First-principles data

DFT-PBEsol gives the (110) surface of Cs2TlMnCl6 (space group Fm-3m) (7.5 Å film) a surface energy of 0.17 J/m2.

DFT (LDA) gives the (110) surface plane of Ti2MoFe (space group P4/mmm, no. 123) (thickness t = 8.5 Å) (remark: doubtful: it includes the strain energy of another functional's geometry) a surface energy of 2.79 J/m2.

DFT-HSE06 gives the (10-10) surface plane of Y3PdZn3Si2 (space group P-62m, no. 189) (thickness t = 11.7 Å) (remark: doubtful: it includes the strain energy of another functional's geometry) a surface energy of 1.50 J/m2.

DFT-PBEsol predicts that the (100) surface of CaFeNiAs2 (space group I-4m2) (6.0 Å film) (remark: not the ground state) has a surface energy of 1.32 J/m2.

DFT-HSE06 predicts that the (010) surface of In2AlP3 (space group Cm) (6.1 Å film) has a surface energy of 0.84 J/m2.

PBEsol+SOC predicts that the (10-11) surface of corundum-type V2O3 (space group R-3c) (6.0 Å film) (remark: doubtful: it includes the strain energy of another functional's geometry) has a surface energy of 1.76 J/m2.

r2SCAN+D3(BJ) gives the (100) surface plane of MgBeSn2As4 (space group I-4, no. 82) (thickness t = 5.8 Å) a surface energy of 0.94 J/m2.

r2SCAN+D4 gives the (100) surface of AgZn4 (space group C2/m) (11.8 Å film) a surface energy of 0.93 J/m2.

SevenNet-l3i5 (machine-learned potential) predicts that the (11-20) surface of BaIr2PdGa4 (space group R-3m) (10.6 Å film) has a surface energy of 0.76 J/m2.

HSE03 predicts that the (110) surface plane of MgSc2Ir (space group P4/mmm, no. 123) (thickness t = 17.6 Å) (remark: doubtful: it includes the strain energy of another functional's geometry) has a surface energy of 1.11 J/m2.

DFT-HSE06 predicts that the (110) surface plane of HfTa4Ir5 (space group P4/mmm, no. 123) (thickness t = 6.1 Å) (remark: doubtful: it includes the strain energy of another functional's geometry) has a surface energy of 2.88 J/m2.

DFT-HSE06 gives the (10-11) surface plane of magnesium zirconium trioxide (MgZrO3) (space group R-3, no. 148) (thickness t = 8.8 Å) a surface energy of 1.44 J/m2.